With BLYP, we obtain for calcium nitride fluoride (Ca2NF) (R-3m) a computed direct band gap of 1.876 eV. Calculations on ScNbS4 (P2/c) with AM05 (remark: doubtful: the gap is so narrow that the bands may be inverted) yield an electron effective mass of 0.25 mₑ. With DFT-HSE06, we obtain for Zn4Te3O (P-43m) (remark: without LO-TO splitting) a top zone-centre optical mode of 335 cm-1. Calculations on LiAlC (F-43m) with DFT-PBEsol (remark: without LO-TO splitting) yield a top zone-centre optical mode of 593 cm-1. Calculations on TaRuPt4 (F-43m) with MACE-MPA-0 (machine-learned potential) yield an atomic volume of 16.3 Å³/atom. With DFT-HSE06, we obtain for Y3SbBi2 (P-3m1) an E_form of -1.24 eV/atom. Calculations on Cd2Zn3S3Se2 (R3m) with DFT-HSE06 yield a computed direct band gap of 1.717 eV. With DFT-HSE06, we obtain for Ag2GeS2Te (Cmc21) (+1.5% shear strain between [010] and [001]) a computed direct band gap of 1.424 eV, a strain energy per atom of 0.282 meV per atom and a shearing stress (τ) of 0.237 GPa. With DFT-r2SCAN, we obtain for AuAs3O8 (C2/m) an E_form of -0.99 eV/atom. Calculations on ZnPtSn (F-43m) with DFT-HSE06 yield a N(E) within ~0.2 eV of EF of 0.325 states/eV per atom and an average Fermi velocity of 12.82 10⁵ m/s. With LDA (VWN), we obtain for Sr4La2AlInO2 (I4/mmm) (on the lattice of Ca4La2AlInO2) a N(E) within ~0.2 eV of EF of 0.458 states/eV per atom. Calculations on HfCo2Ag (P4/mmm) (on the lattice of HfCo2Cu) with DFT-r2SCAN yield a lowest Γ-point phonon frequency excluding acoustic modes (imaginary reported as negative) of 134.9 cm-1. Calculations on WIr2Ga (P4/mmm) with WC (remark: doubtful: it includes the strain energy of another functional's geometry) yield an E_form of -0.38 eV/atom. Calculations on WRu2Zn (P4/mmm) with DFT-HSE06 (remark: without LO-TO splitting) yield a top zone-centre optical mode of 230 cm-1. With DFT-PBEsol, we obtain for Cd5Hg3S8 (P3m1) (-3% biaxial strain in the (0001) plane) an atomic volume of 24.2 Å³/atom. With AM05, we obtain for MoAgNi2 (I-4m2) (on the lattice of MoRuNi2) a N(E) within ~0.2 eV of EF of 1.053 states/eV per atom, an average Fermi velocity of 2.291 10⁵ m/s and a maximum local spin moment of 0.000 Bohr magnetons. With rVV10, we obtain for HfTiSe2Te2 (P2/m) (+2% uniaxial strain along [010]) (remark: without LO-TO splitting) a top zone-centre optical mode of 228 cm-1. Calculations on CaPdAuZn (R3m) (on the lattice of CaPdCuZn) with DFT-r2SCAN yield a mean nearest-neighbour (NN) spacing of 2.677 Å and a mean distance between the gold site and the 10 closest atoms of 2.845 Å. Calculations on AgLaCu (P4/nmm) (on the lattice of MgLaCu) with DFT-r2SCAN yield a computed band gap of 0.00 eV. With DFT-HSE06, we obtain for Sc3AlN4 (I4/mmm) (+1% biaxial strain in the (001) plane, other dimensions held) a mean nearest-neighbour (NN) spacing of 2.151 Å, a smallest first-neighbour distance of scandium of 2.181 Å and a longest center-to-vertex distance in the Sc coordination polyhedron of 2.278 Å. With PET-OMAD-S (machine-learned potential), we obtain for Ge4SeTe3 (P4/mmm) a bulk modulus B of 58 GPa. Calculations on YScSeS (Pm) with DFT (LDA) (remark: doubtful: it includes the strain energy of another functional's geometry) yield a mixing energy relative to YScSe2 and YScS2 in the R3m structure of 5.636 meV per atom. Calculations on SrCaTi2SnO8 (Cm) with DFT-r2SCAN yield a Γ-point frequency of the computational cell's topmost phonon branch of 682.7 cm-1. With DFT-PBEsol, we obtain for Sc2B3N5 (I-4m2) (at 2 GPa) a computed band gap of 0.00 eV.